DFT results

## Ba3Rh7B2 (R-3m), (0001)-oriented surface
DFT-r2SCAN results
adsorption energy of O by r2SCAN: -0.86 eV
adsorption energy of C by r2SCAN: 1.14 eV
adsorption energy of C less that of O by r2SCAN: 1.996 eV

## Ca2Eu2In2N (I41/amd)
DFT-r2SCAN results
density: 5.78 g/cm³
energy above competing phases: 3 meV/atom
cohesive energy: 3.37 eV/atom
states at Fermi level: 0.89 per eV per atom

## Ge2As2Se5 (P-3m1), start: r²SCAN
G₀W₀@r²SCAN results
least direct gap by G0W0 from r2SCAN: 0.76 eV
excess of the least direct gap over the band gap by G0W0 from r2SCAN: 0.00 eV

## Nd3GeTe2 (Fddd)
r²SCAN+rVV10 results
bulk modulus: 63 GPa